DFT results

| Crystal | Symmetry | Case | Functional | Remark | Result |
|---|---|---|---|---|---|
| amorphous Ga-Zn mixed oxide with a molar Ga-to-Zn ratio of 1:1 | - | O atom (bonded to 2 Ga and 1 Zn; 3.13 Å from the defect) at an O vacancy (charge 0; the missing O was bonded to 2 Ga and 1 Zn; nearest metals Ga at 1.5 Å, Ga at 1.7 Å, Ga at 3.5 Å, Ga at 3.6 Å and Zn at 3.6 Å) | LAK on r2SCAN geometries | such values missed their lab check; a learned potential made the glass; includes a lasting rearrangement of the glass | quadrupole coupling C_Q of ¹⁷O 4.84 MHz |
| bare Rh(111) slab | - | surface Rh atom (bonded to 9 Rh, and to C and Ru of the adsorbate; 0.3 Å above the adsorbate-free surface's top heavy atom) beside intact adsorbed RuCp2, coverage 1.01 per nm² | r2SCAN+rVV10 | partly dissociated, with a bond stretched by over 18%; at best metastable, as a reacted form is lower | shortest bond length Rh-Rh 2.67 Å; longest bond length Rh-Rh 2.87 Å; bond length Rh-C (to the adsorbate) 2.13 Å; bond length Rh-Ru (to the adsorbate) 2.85 Å |
| initially bare cubic TaN(100), then modified (N replaced by O: 5.2 per nm²) | - | recoil ejection of O from the surface, kick along the outward normal to the O atom, which has 2 O-Ta bonds to the surface and is outermost, 0.77 nm² cell at 0 K | r2SCAN meta-GGA | - | mean length of its O-Ta bonds to the surface (before the kick) 1.97 Å; Bader charge of the kicked O (before the kick) -1.12 e; mean Bader charge of the Ta bonded to it (before the kick) 2.17 e |
| a-InGaZnO4 (low density, 5.53 g/cc) | - | In atom (bonded to 5 O; 3.88 Å from the defect) at an O vacancy with one H 4.3 Å away (charge +1; as H on metal; the missing O was bonded to 3 Ga and 1 Zn; the metals nearest to the vacant site are Ga at 2.1 Å, Zn at 2.2 Å, Ga at 2.4 Å, Ga at 2.5 Å and Ga at 3.1 Å) | HSE06 on r2SCAN geometries | such values missed their lab check, which had only other elements; a learned potential made the glass; the structure isn't a minimum in HSE06 | quadrupole coupling C_Q of ¹¹⁵In 76 MHz |
| monoclinic ZrO2 | P21/c | germanium-scandium pair (Ge_Zr–Sc_Zr), charge 0, spin 1/2, about C1 symmetry, nucleus: Sc with 6 O at 2.05 to 2.28 Å, part of the defect, 2.85 Å from the atom with the most spin | HSE06 hybrid DFT | not checked against measurements; a lower, rearranged state exists | quadrupole coupling eQVzz/h of ⁴⁵Sc -31.4 MHz; field-gradient asymmetry η 0.45 |
| O vacancy in the interfacial region of orthorhombic HfO2(100) on amorphous SiO2 | - | 3.0 Å into the orthorhombic HfO2 from interface 1, total charge 0, reaction: among the atoms of the O vacancy + H2, a step that breaks Hf-H and forms Hf-H and Hf-H | r2SCAN+rVV10 | one path at one site in one model; a more direct path may be much lower; the start was held apart, and is no minimum; a doubtful saddle; no saddle lies above both ends; not checked against measurements | forward barrier 0.00 eV |
| amorphous In-Ga-Zn-O (In:Ga:Zn = 3:2:1) | - | O atom (bonded to 3 Ga; 3.56 Å from the defect) at an O vacancy (charge 0; the missing O was bonded to 3 In; nearest metals In at 1.7 Å, In at 2.0 Å, In at 2.3 Å, Ga at 3.0 Å and Ga at 3.5 Å) | r2SCAN meta-GGA | not checked against measurements; a learned potential made the glass; with the core hole its sign may differ | initial-state O 1s binding-energy shift (relative to its element's mean in the defect-free film) 0.76 eV; initial-state O 1s binding-energy shift (relative to the same atom without the defect) -0.01 eV |
| gas-phase dissociation Si2H5(NiPr2)⁺ → NiPr2⁺ (rearranged) + Si2H5 | - | parent molecule: (diisopropylamino)disilane | ωB97M-V//ωB97X-D3(BJ) | not checked against measurements | dissociation energy at 0 K 0.77 eV |
| amorphous In-Zn mixed oxide with a molar In-to-Zn ratio of 2:1 | - | O atom (bonded to 2 In and 2 Zn at 1.95 to 2.24 Å), defect-free, quenched sample 5 | HSE06 on r2SCAN geometries | such values missed their lab check; a learned potential made the glass | quadrupole coupling C_Q of ¹⁷O 2.73 MHz |
| bare (10-10) β-Si3N4 | - | C atom (in CH3; bonded to 3 H, and to Si of the surface; one of 2 alike) of reacted GaMe3 (split into CH3Ga (on N) and 2 × CH3 (on Si)), coverage 0.76 per nm² | r2SCAN on r2SCAN+rVV10 geometries | other products may be lower | Bader charge of C (ground state) -0.81 e; Bader charge of C (with the core hole, counting its charge) -1.43 e; adsorbate's gain of Bader electrons with the core hole (which overstates the charge transfer) 0.22; range of the initial-state C 1s shifts over the like atoms (highest less lowest) 0.19 eV |
| diamond cubic Si | Fd-3m | Sb on Si's site next to interstitial C, in its lowest form at each charge | r2SCAN meta-GGA | - | relaxation volume (charge -1, Fermi level at the valence band top) 16.4 Å³; relaxation volume (charge -1, Fermi level at the conduction band bottom) 19.2 Å³; slope of the formation energy with tensile biaxial strain in the (001) plane (charge -1, Fermi level at the valence band top, minimum over orientations) -222 meV/%; slope of the formation energy with tensile biaxial strain in the (001) plane (charge -1, Fermi level at the valence band top, maximum over orientations) 68 meV/%; slope of the formation energy with tensile strain under uniaxial stress along [110] (charge -1, Fermi level at the valence band top, minimum over orientations) -107 meV/%; slope of the formation energy with tensile strain under uniaxial stress along [110] (charge -1, Fermi level at the valence band top, maximum over orientations) 65 meV/% |
| Hf(NEtMe)4 adsorbed on chlorinated monoclinic HfO2(-111), with 2.3 terminal Cl and 6.9 bridging Cl per nm² | - | coverage 0.76 per nm², intact | rev-vdW-DF2//r2SCAN+rVV10 | not checked against measurements | adsorption energy (negative if bound) -0.78 eV |
| transition state in the aqueous oxidation of the Si-Ge bond of SiH2(GeH3)-GeH3 (a cluster model of SiGe) by Br2 | - | 3 further explicit waters, etchant at 1 mol/L, one-step oxidation; at this point: Si-O forms, Ge-Br forms, Si-Ge breaks, Br-Br breaks and H transfer | B3LYP-D4/C-PCM | - | Si-Ge distance (bond to the leaving group) 2.613 Å; magnitude of the imaginary frequency 134 cm-1; Si-O distance (forming bond) 4.129 Å; angle between the forming bond and the bond to the leaving group 123 degrees |
| Ge–Si bond cleavage in GeH(SiH3)2-SiH3 (SiGe cluster model) by OH⁻ and N(CH3)4⁺ in aqueous solution | - | 3 further explicit waters, etchant at 1 mol/L, its parts already together, an alternative to the lowest path found, associative path | r2SCAN-D4/SMD//B3LYP-D4 | this method missed its lab check; the vibrations don't confirm a saddle; ωB97M-V's barriers for Ge and SiGe are far above those from measured etch rates | Gibbs energy barrier at 25 °C (largest rise from the reactants or any minimum reached first) 119.7 kJ/mol |
| rutile SnO2 | P42/mnm | rhenium-for-tin substitution, charge +2, spin 1/2, about D2h symmetry, nucleus: O with 3 Sn at 2.06 to 2.07 Å, 3.61 Å from the atom with the most spin, mean of 4 alike | DD-PBE0 on HSE06 geometries | - | isotropic ¹⁷O hyperfine coupling a -0.99 MHz; axial ¹⁷O hyperfine coupling b (A∥ = a + 2b) -0.30 MHz; quadrupole coupling eQVzz/h of ¹⁷O 6.71 MHz; net spin on the atom (in its Voronoi cell) 0.001 electrons |
| V2N | P-31m | interstitial O, another low site, O takes a site of N and pushes that atom out, O next to 6 V and 1 N, host N displaced off the lattice sites, 0.17 Å from the nearest ideal N site | r2SCAN meta-GGA | not checked against measurements | relative energy (above r2SCAN's most stable site, which has O next to 6 V and 2 N; without zero-point energy) 0.14 eV |
| the reaction Ir(C2H4)2(Cp)* + O* → Ir(cyclo[CCHCHCHCH])(C2H4)2* + OH* on Ir(211) | - | - | optB88-vdW//rev-vdW-DF2 | this method puts whole depositions too far uphill; an adsorbate's ring lies on the surface, and has nearly left its metal | reaction energy (each species adsorbed separately) -0.37 eV |
| hafnium zirconium oxide (HfZrO4) | Pc | lanthanum-tantalum pair (La_Hf–Ta_Hf), polar orthorhombic phase, Hf and Zr in alternate (001) planes, charge +1, spin 1/2, about C1 symmetry, nucleus: Zr with 7 O at 2.03 to 2.29 Å, 4.03 Å from the atom with the most spin | r2SCAN on HSE06 geometries | a lower, rearranged state exists; the isotropic part is numerically unsure by about 3 MHz; the isotropic part lacks core polarization; in a test radical the isotropic part was over 25% off the all-electron value | isotropic ⁹¹Zr hyperfine coupling a -11.8 MHz |
| beta-Ga2O3 | - | zinc interstitial defect, charge +2, no free-carrier scattering, averaged over directions | r2SCAN + T-matrix and Boltzmann transport | this method missed its lab check on dopants that give free carriers; the defect's scattering is probably a little low | threshold defect concentration (lowering the lattice thermal conductivity at 300 K by 10%) 2.1e+19 cm⁻³; threshold defect concentration (lowering the lattice thermal conductivity at 300 K by 50%) 3.6e+20 cm⁻³ |
| amorphous In-Ga-Zn-O (In:Ga:Zn = 3:1:2) | - | In atom (bonded to 6 O; 3.84 Å from the defect) at an O vacancy with one H 2.8 Å away (charge -1; as H on metal; the missing O was bonded to 2 In, 1 Ga and 1 Zn; the metals nearest to the vacant site are In at 1.5 Å, In at 2.1 Å, Zn at 2.2 Å, Ga at 2.2 Å and Ga at 3.4 Å) | r2SCAN meta-GGA | such values missed their lab check, which had only other elements; a learned potential made the glass; metals trap two of the electrons, and in HSE06 such forms are almost never as stable as charge +1 | quadrupole coupling C_Q of ¹¹⁵In 201 MHz; field-gradient asymmetry η 0.30 |
| H-passivated GaN(000-1) | - | reaction CH3(g) + H* → CH4(g) (abstraction by a radical) at a surface N atom, H on three top atoms in four, 1.05 nm² cell | rev-vdW-DF2//r2SCAN+rVV10 | r2SCAN+rVV10 missed its lab check on barriers | activation barrier (from the adsorbed state) 0.33 eV; transition-state energy (relative to the separated reactants) 0.11 eV; reverse barrier (from the adsorbed products) 0.36 eV |
| alpha-Al2O3 | R-3c | Zn on Al's site next to a vacancy of Al, in its lowest form at each charge | HSE06 hybrid DFT | the pair may not be bound; the supercell may bias an open shell's anisotropy; not checked against measurements | lowest principal value of the elastic dipole (positive if it expands the crystal) (charge -3, Fermi level at the valence band top) 8.7 eV; middle principal value of the elastic dipole (positive if it expands the crystal) (charge -3, Fermi level at the valence band top) 24.5 eV; highest principal value of the elastic dipole (positive if it expands the crystal) (charge -3, Fermi level at the valence band top) 28.0 eV |
| amorphous In-Ga-Zn oxide (In:Ga:Zn = 1:2:1) | - | O atom (bonded to 1 In, 2 Ga and 1 Zn; 2.70 Å from the defect) at an O vacancy (charge 0; the missing O was bonded to 1 In, 1 Ga and 1 Zn; nearest metals Ga at 1.7 Å, Zn at 1.7 Å, In at 2.9 Å, Ga at 3.1 Å and Ga at 3.2 Å) | LAK on r2SCAN geometries | such values missed their lab check; a learned potential made the glass; includes a lasting rearrangement of the glass | quadrupole coupling C_Q of ¹⁷O 2.43 MHz |
| aqueous Si–Si oxidation with ClO⁻ as the oxidant at the Si(OH)2-Si edge unit of a Si(100) cluster model (ten-atom Si cage, dangling bonds saturated with hydrogen) | - | 3 further explicit waters, etchant at 1 mol/L, one-step oxidation | PBE0-D3(BJ)/SMD//B3LYP-D4 | this method missed its lab check; the change with temperature is unreliable; only the oxidant's O transfer was searched, and its Cl transfer may be much faster | log10 of the Eyring rate per bond in s⁻¹ (80 °C, 1 mol/L of etchant) 5.3 |